{"formula": "Ta5Ru (110) surface", "sg": "P4/mmm", "case": "9.1 Å slab", "xc": "r²SCAN", "surface energy [J/m2]": 2.77}